First-principles data

compound	symmetry	system	theory	remark	result
Ge-O bond breaking by H2O in the water-solvated GeCl₃-OGeH₃ cluster model of GeO₂	-	associative pathway in pure water, 3 extra explicit H2O	ωB97M-V/SMD//B3LYP-D4	this method missed its lab check; the vibrations don't confirm a saddle	electronic energy of the first saddle point (Ge–O bond formation) measured from the separated reactants -16.0 kJ/mol; electronic energy of TS4 (Ge–O bond cleavage) relative to the separated reactants -16.8 kJ/mol
gaseous SnH2(OMe2)	-	name: (dimethyl ether)dihydridotin	PBE0-D3(BJ)//ωB97X-D3(BJ)	not checked against measurements	vertical ionization energy 7.79 eV; adiabatic ionization energy 7.25 eV; adiabatic EA with the anion optimized to a complex of weakly interacting fragments 0.83 eV; vertical detachment energy (VDE) of the anion as a loosely bound fragment complex 1.42 eV
low-density amorphous InGaZnO₄ (5.53 g/cm³)	-	O atom (bonded to 2 In, 1 Ga and 1 Zn; 3.62 Å from the defect) at interstitial H (charge +1; as a hydroxyl; nearest metals Zn at 2.5 Å, Ga at 2.7 Å, In at 2.8 Å, Zn at 2.9 Å and Zn at 3.0 Å)	HSE06 on r2SCAN geometries	such values missed their lab check; a learned potential made the glass	¹⁷O QCC (C_Q) 3.58 MHz
α-cristobalite SiO₂(101) slab with single (Q3) silanols at a coverage of 4.9 nm⁻²	-	C atom (in C13H17Hf; bonded to 3 H and Hf) of the adsorbed product of the step O-H* + Hf(MeCp)2Me(OMe) → O-Hf(MeCp)2Me* + MeOH, coverage 0.61 × 10¹⁴ cm⁻²	PBEsol ΔSCF on r2SCAN+rVV10 geometries	its lab check passed, but had no case like this; the product may have lower forms	binding energy Eb of the carbon 1s level with respect to the vacuum level of the surface without adsorbates (calibrated to one measured line) 288.87 eV
an O vacancy near the interface of amorphous SiO2 on amorphous InGaZnO4	-	2.2 Å into the amorphous InGaZnO4 from interface 2	r2SCAN	one site in one model; one charge is only metastable; the glass itself may hold the carrier; the defect moves or rebonds away from this site; an unsure charge correction; a lower structure may be missing; the same calculation in HSE06 missed its lab check	thermodynamic transition level ε(+2/+1) relative to the valence band maximum of amorphous InGaZnO₄ 2.16 eV; thermodynamic transition level ε(+2/0) relative to the valence band maximum of amorphous InGaZnO₄ 1.66 eV
bare TiN(100)	-	MoO2Br2 adsorbed, 1.16 nm² cell, gas at 10 Pa	transition-state theory on rev-vdW-DF2//r2SCAN+rVV10	not checked against measurements	log₁₀ of the equilibrium fractional surface coverage of the undissociated molecule at 250 °C, reactions excluded 0.0
SiGe (F-43m) with In replacing 3.12% of the Ge atoms (7.3×10²⁰ cm⁻³)	-	ordered alloy, neutral dopants in a periodic supercell, undoped r2SCAN lattice parameters, without SOC	TASK on r2SCAN geometries	the same calculation in HSE06 missed its lab check	calculated bandgap shift of the undoped host with the same number of holes and a uniform compensating background 0.018 eV; m*h,opt of the undoped host at matched carrier density with jellium compensation 0.294 m0; unscreened ħω_p (undoped host, same hole concentration in jellium) 1.85 eV
Si	-	point defect Mg_Si, spin magnetic moments of 2 and 1 μB in charge states 0 and -1, respectively	HISS	the spin is unsure; such values missed their lab check	E(q = 0, Req of q = -1) − E(q = 0, Req of q = 0) 0.17 eV; Huang–Rhys factor S for relaxation in charge state 0 from the geometry of charge state -1 6.4; effective vibrational energy ħΩ of the charge 0 state along the 0/-1 configuration coordinate 26 meV; E(q = -1, Req of q = 0) − E(q = -1, Req of q = -1) 0.17 eV; Huang–Rhys factor S for relaxation in charge state -1 from the geometry of charge state 0 5.8; effective vibrational energy ħΩ of the charge -1 state along the 0/-1 configuration coordinate 29 meV
decomposition of surface-bound CH₃C(CH₂)CH₃ to surface-bound CH₃C(CH₂)CH₂ and hydrogen adatom on Ru(0001)	-	-	rev-vdW-DF2	this method missed its lab check	energy barrier for the surface reaction from the adsorbed initial state 0.54 eV; transition-state energy referenced to the vapour-phase reactant -0.94 eV
glassy In₂O₃	-	O atom (bonded to 4 In; 2.58 Å from the defect) at an O vacancy holding two H (charge +2; as one H on metal and a hydroxyl; the missing O was bonded to 4 In; nearest metals In at 2.0 Å, In at 2.3 Å, In at 2.4 Å, In at 3.0 Å and In at 3.7 Å)	HSE06 on r2SCAN geometries	such values missed their lab check; a learned potential made the glass	¹⁷O QCC (C_Q) -2.33 MHz
interstitially incorporated Ca in amorphous AlN	-	Fermi level at the middle of the band gap	r2SCAN	not checked against measurements; a learned potential made the glass	energetically favored charge state 2 e
HfO₂:Te (Pca2₁, Te on 6.25% of cation sites)	-	σ = 0, single SQS configuration, Hf₃₀Te₂O₆₄	r2SCAN+rVV10	-	cell volume divided by the number of cation sites 33.45 Å³; average polar distortion amplitude per anion, measured from the fluorite positions 0.277 Å
bare Si(001)-(2×1) surface, biaxial strain −3.0%	-	neutral Sn atom on Si's site, in-plane supercell area 2.22 nm²	RPBE//r2SCAN+rVV10	r2SCAN+rVV10 missed its lab check	E(layer 6) − E(layer 9) -0.03 eV
clean (101̄0) surface of AlN	-	C atom (bonded to 2 C and O, and to N of the surface) of intact adsorbed acetylacetone (enol), coverage 1.08 × 10¹⁴ cm⁻²	PBEsol ΔSCF on r2SCAN+rVV10 geometries	not checked against measurements; at best metastable, as a reacted form is lower	C 1s binding energy shift vs. gas-phase acetylacetone (reference C bonded to O and 2 C, bond lengths to non-H atoms 1.31, 1.38 and 1.49 Å) -0.03 eV
gas-phase dissociation Rh(MeCp)(CO)⁺ → Rh(CO)⁺ + MeCp	-	-	ωB97M-V//ωB97X-D3(BJ)	not checked against measurements	fragmentation energy at 0 K 3.93 eV
H-covered diamond(001)-2×1	-	neutral P atom on C's site, 1.01 nm² cell	r2SCAN+rVV10	a carrier lies partly on the slab's underside; includes a rearrangement of the surface	Bader charge of the P atom (in the top atomic layer) 1.61 e; Bader charge of the P atom (in the top atomic layer, without that site's H) 1.36 e
amorphous Si₃N₄ surface with 4.3 NH₂ nm⁻² and 4.3 NH nm⁻²	-	reaction N-H* + Hf(MeCp)2Me2 → N-Hf(MeCp)2Me* + CH4 (Hf(MeCp)2Me2 = dimethylbis(methylcyclopentadienyl)hafnium) at a full inhibitor layer of acetic acid (bound by AcOH + NH2* → C2H3O2* + NH3; 4.3 per nm²), in-plane cell area 1.16 nm²	ωB97M-V//r2SCAN+rVV10	not checked against measurements; a spectator ligand has slipped on or left its metal; its edge-sharing tetrahedra may be unusually reactive; one patch of a glass that a learned potential made; the slab has a lower form	reaction energy from the separated reactants to the adsorbed products 0.12 eV; overall reaction energy, separated reactants to separated products 0.01 eV
amorphous indium gallium zinc oxide (In:Ga:Zn = 1:3:2 in atomic ratio) with interstitial oxygen	-	at a site where it rests at charge 0 as a peroxide ion, with O bonded to Ga at 1.88 Å, Zn at 2.08 Å, and O bonded to Ga at 1.84 Å, Fermi level at the conduction band minimum, against ½O2	DD-PBE0	a learned potential made the glass; not checked against measurements, and a related check on crystals missed; one site in one model	formation energy at charge 0 1.29 eV; formation energy at charge -2 -2.30 eV
Ta,N-codoped polar orthorhombic Hf₀.₅Zr₀.₅O₂ (Pca2₁) with Ta on 3.12% of cation sites and N on 1.56% of anion sites	-	0 GPa, Zr₁₆Hf₁₅TaO₆₃N quasirandom supercell, single configuration, single domain, 1-axis on the long axis, 3-axis on the polarization vector as defined from cubic fluorite	r2SCAN+rVV10	-	e33 (clamped-ion) 0.64 C/m²; ion-relaxation contribution to e33 -2.12 C/m²; elastic stiffness coefficient C33, clamped-ion contribution 442 GPa
amorphous indium gallium zinc oxide with an atomic ratio of In:Ga:Zn = 1:3:6	-	O atom (bonded to 4 Zn; 3.36 Å from the defect) at an O vacancy holding two H (charge +2; as one H on metal and a hydroxyl; the missing O was bonded to 1 Ga and 3 Zn; nearest metals Ga at 1.7 Å, Zn at 2.0 Å, Zn at 2.1 Å, Zn at 2.4 Å and Ga at 3.3 Å)	r2SCAN	such values missed their lab check; a learned potential made the glass; includes a lasting rearrangement of the glass; the sign means little, as η is near 1	¹⁷O QCC (C_Q) -1.67 MHz; EFG asymmetry parameter η 0.99
gas-phase dissociative ionization e⁻ + MoMe → Mo + CH3⁺ + 2 e⁻	-	-	r2SCAN-D4//ωB97X-D3(BJ)	not checked against measurements	0 K thermochemical limit for the reaction 12.10 eV
gas-phase dissociative ionization e⁻ + HfCpF3 → HfF3 + Cp⁺ + 2 e⁻	-	-	PBE0-D3(BJ)//ωB97X-D3(BJ)	not checked against measurements	0 K thermochemical limit for the reaction 12.50 eV
wurtzite Al₀.₇₅Sc₀.₂₅N alloyed with Ga at 8.33% of the cation sites	-	(0001) film, +1% epitaxial strain, one Al₃₂Sc₁₂Ga₄N₄₈ SQS supercell, single-domain state	r2SCAN+rVV10	this method missed its lab check	out-of-plane d33,f of a substrate-clamped film 10.50 pm/V
gaseous HfCl3(SMe)	-	name: trichloro(methanethiolato)hafnium	PBE0-D3(BJ)//ωB97X-D3(BJ)	not checked against measurements	vertical ionization energy 9.65 eV; adiabatic ionization energy 9.12 eV; EA_v 0.56 eV; adiabatic electron affinity 1.01 eV; vertical detachment energy of the anion 1.90 eV
isolated Co atom on defective free-standing ML GaS (one V_S, upper face)	-	binding site reached from above the sheet	r2SCAN+rVV10	-	net Bader charge of Co -0.08 e; Hirshfeld magnetic moment of Co 1.40 μB; net spin moment 1 μB; d_min(Co–Ga) 2.34 Å
the gas-phase protolysis Ir(EtCp)(cod) + N2H4 → Ir(NH2NH)(cod) + EtCpH	-	EtCpH: 1-ethylcyclopentadiene, cod: 1,5-cyclooctadiene	ωB97X-D3(BJ)	-	activation entropy ΔS‡ at 298 K and 1 bar for the singlet pathway from isolated reactants -176.7 J/(mol K); ΔZPE‡ (singlet, relative to separated reactants) -6.3 kJ/mol
isolated neutral N–Lu diatomic system	-	lowest-energy electronic solution found, vs. two non-interacting atoms	scalar-relativistic LDA	not checked against measurements	E_int at R = 0.2 Å 7929.1 eV; E_int at R = 0.25 Å 4815.3 eV; E_int at R = 0.3 Å 3126.9 eV; E_int at R = 0.35 Å 2099.1 eV; E_int at R = 0.4 Å 1443.1 eV; E_int at R = 0.45 Å 1018.4 eV
ScCu₂	I4/mmm	-	r2SCAN	not checked against measurements	EPC constant λ 0.229; λtr (∥ a) 0.269; transport electron-phonon coupling constant λtr along c 0.228; logarithmic mean phonon energy, ω_log 14.8 meV
pristine iridium (111) substrate	-	C atom (in CO; bonded to O, and to Ir of the surface; one of 2 alike) of reacted Mo(CO)6 (split into C4MoO4 (on Ir) and 2 × CO (on Ir)), coverage 0.98 × 10¹⁴ cm⁻²	RPBE ΔSCF on r2SCAN+rVV10 geometries	not checked against measurements; other products may be lower	C 1s core-level shift (work function of the adsorbate-free surface added) with respect to C bound to O and Mo in gaseous molybdenum hexacarbonyl -1.78 eV
amorphous InZnO_x (In/Zn = 1/5)	-	Zn atom (bonded to 4 O at 1.95 to 2.00 Å) (the higher in coupling of 2 such), quenched structure 1, no defects	LAK on r2SCAN geometries	such values missed their lab check; a learned potential made the glass	⁶⁷Zn quadrupolar coupling constant C_Q 14.4 MHz
amorphous indium gallium zinc oxide with an atomic ratio of In:Ga:Zn = 1:1:4	-	Zn atom (bonded to 4 O; 3.43 Å from the defect) at an O vacancy (charge +2; the missing O was bonded to 2 In and 2 Zn; nearest metals Zn at 2.4 Å, In at 2.4 Å, In at 2.4 Å, Zn at 2.9 Å and Zn at 3.4 Å)	LAK on r2SCAN geometries	such values missed their lab check; a learned potential made the glass	⁶⁷Zn quadrupolar coupling constant C_Q 6.9 MHz
CoSi2	-	(113) surface, fluorite structure, unreconstructed, terrace ending in a whole Si-Co-Si layer, vicinal to (111), second lowest-energy edge termination in PBEsol at midway chemical potentials, whose least coordinated atom is Si with 5 neighbours, stoichiometric	r2SCAN+rVV10 on rescaled PBEsol geometries	not checked against measurements	γ_surf 2.55 J/m²